Simulation summary

[r2SCAN with semicore states] low-density amorphous InGaZnO4 (5.24 g/cm³), In atom (bonded to 6 O at 2.06 to 2.40 Å), pristine, quenched model 3 (remark: such values missed their lab check, which had only other elements; a learned potential made the glass): ¹¹⁵In nuclear quadrupole coupling constant (C_Q) = -160 MHz